Computed values

Formula, Space group, System, Functional, Remark, Calculated band gap E_g [eV]
HfZr2GeO8, "C222, no. 21", -, HSE06, -, 5.39
Zn5Se2Te3, Cm, -, HSE06@PBE, -, 1.71
ordered InGa0.5Al0.5S3, "R3, no. 146", at 1 GPa, PW91, -, 0.68
2H-BaMnO3, "P63/mmc, no. 194", -, PBE, not the ground state; doubtful, 0.44
Ru3Ni, "Immm, no. 71", -, LDA, -, 0.00
Ge3N2O3, "Cmc21, no. 36", -, PBE, -, 0.93
BaScGa8, "C2/m, no. 12", -, PBEsol, -, 0.00
ScAlO3, "R3c, no. 161", "uniaxial ε_[0001] = -3.6%, ε_⊥ = 0", RPBE, -, 4.52